Computed values

Crystal, Symmetry, Case, measured, Functional, Remark, Result
GeHfO4, #11, -, -, HSE06@PBE, -, calculated band gap 5.77 eV
(010)-oriented Si5C2Ge3 surface, #8, 5.3 Å film, -, PBEsol, doubtful: the cell's symmetry or starting geometry may have kept it from a lower structure, work function 5.01 eV
Mo3S4Se2, -, "neutral Va_Mo (next to 3 S and 3 Se) in a sheet, 27-atom cell", -, PBEsol, -, electron affinity 5.28 eV
magnesium sulfide, #186, "neutral Mg_i, 64-atom cell, S-rich", -, r2SCAN+D3(BJ)-ATM, doubtful: it includes the strain energy of another functional's geometry, defect formation energy 7.09 eV
CaB3C3, #160, "Y_Ca, 1 in 4", -, r2SCAN, -, density of states within about 0.4 eV of the Fermi level 0.274 states/eV per atom
(110)-oriented cubic zinc selenide surface, -, 7.9 Å film, "surface energy = 0.6 J/m² ((110) face, fracture energy, fracture experiments)", revPBE, doubtful: it includes the strain energy of another functional's geometry, surface energy 0.17 J/m2
Al5GaAsP5, #25, "neutral P_Al (next to 1 As and 3 P), 24-atom cell", -, PBE, -, mean outward shift of the defect site's first shell of neighbours 0.029 Å; largest shift of a host atom 0.055 Å
BaPbHfZrO6, Pmmm, -, -, MACE-MPA-0+D3(BJ) (machine-learned potential), -, energy of formation -3.11 eV/atom
Ti2Ca4SiGeO12, #139, -, -, MACE-MPA-0+D3(BJ) (machine-learned potential), doubtful: the cell and its end members may not have kept one structure, energy of mixing from Ca2TiSiO6 and Ca2TiGeO6 in the P4/mmm structure -1.541 meV/atom
(110)-oriented sodium thallide surface, #221, 13.6 Å film, -, PBE, -, density of states within about 0.2 eV of the Fermi level 0.584 states/eV per atom
H3OCl, -, "S_O in a sheet, 1 in 4", -, PBE, doubtful, ionization energy 7.75 eV
NiCo4Si10, #166, -, -, TPSS, doubtful: it includes the strain energy of another functional's geometry, energy of formation -0.46 eV/atom
VTiZrN3, #164, "S_N (next to 6 Zr), 16.7% S", -, PBE, -, lattice constant a 3.105 Å; lattice constant c 15.82 Å; mean distance from the doped site to its 6 nearest neighbours 2.655 Å; change in volume per atom 8.500 %
Zr2SiGe, #11, -, -, PBE, -, lattice constant a 5.364 Å; lattice constant b 3.858 Å; lattice constant c 7.080 Å; β of the conventional cell 90.24 °
(10-10)-oriented Al3Cu2Ni surface, #164, 14.3 Å film, -, optB86b-vdW, -, work function 4.66 eV
(010)-oriented hafnium silicate surface, #65, 6.6 Å film, -, PBE, -, ionization energy 7.28 eV